Calculations on ScCdAsSe (space group R3m) (lattice fixed to that of CdYAsSe) with r²SCAN yield a static dielectric constant κ of 12.7.
With GGA-PBEsol, we obtain for HgCs2GeSe4 (space group I-42m) (-3.6% [110] uniaxial strain) a static dielectric constant κ of 10.0.
With r²SCAN, we obtain for cesium niobate (space group R3m) a static dielectric constant κ of 10.8.
With GGA-PBEsol, we obtain for Mg4SeTe3 (space group I-42m) ((001) in-plane biaxial strain of +1.6%) a static dielectric constant κ of 7.9.
Calculations on CdBeSe2 (space group Cm) (under an applied pressure of 1 GPa) with r²SCAN yield a static dielectric constant κ of 9.3.
Calculations on Mg4CsPAs2 (space group P4/mmm) (under an applied pressure of 3 GPa) with GGA-PBEsol (remark: doubtful) yield a static dielectric constant κ of 12.4.
With GGA-PBEsol, we obtain for CdCs2Se2 (space group Ibam) a static dielectric constant κ of 9.3.
Calculations on Ca2As3PN8 (space group P1) with GGA-PBEsol yield a static dielectric constant κ of 11.7.
With GGA-PBEsol, we obtain for LiRbGeF6 (space group P312) (+1.2% [0001]/[1-100] shear strain) a static dielectric constant κ of 5.2.
With r2SCAN+D3(BJ), we obtain for AgAlO2 (space group P63/mmc) (-1.5% biaxial strain in the (11-20) plane) a static dielectric constant κ of 10.1.
Calculations on Ag2Ba2SeTeF2 (space group P4mm) with GGA-PBEsol yield a static dielectric constant κ of 14.5.
Calculations on TiRbFrCl6 (space group F-43m) (lattice fixed to that of FrCsTiCl6) with GGA-PBEsol yield a static dielectric constant κ of 9.4.
Calculations on Zn2CdMgTe4 (space group R3m) with r²SCAN yield a static dielectric constant κ of 9.9.
With r²SCAN, we obtain for SnMgSeO6 (space group P312) a static dielectric constant κ of 11.0.
Calculations on Al3PAsSb (space group C222_1) with GGA-PBEsol (remark: doubtful) yield a static dielectric constant κ of 12.2.
Calculations on cubic YbCsCl3 with SG4 yield a static dielectric constant κ of 9.6.
Calculations on HfScYMgO6 (space group R3) with r²SCAN yield a static dielectric constant κ of 15.9.
With r²SCAN, we obtain for NaAl2BiO6 (space group R3) (remark: doubtful) a static dielectric constant κ of 11.7.
Calculations on Sn2SrBaN4 (space group I-4) (+1% [110] uniaxial strain) with GGA-PBEsol (remark: doubtful) yield a static dielectric constant κ of 17.3.
Calculations on strontium thioaluminate (space group I422) with GGA-PBEsol yield a static dielectric constant κ of 9.4.
With GGA-PBEsol, we obtain for KTlCu2Cl4 (space group I222) a static dielectric constant κ of 10.2.
With r²SCAN, we obtain for Na3TeF (space group Pm-3m) (under an applied pressure of 2 GPa) a static dielectric constant κ of 8.1.
Calculations on MgCdGe2P3As (space group P1) (+4.5% uniaxial strain along [010]) with r²SCAN yield a static dielectric constant κ of 12.7.
With GGA-PBEsol, we obtain for NaGeP (space group P6_3mc) a static dielectric constant κ of 15.3.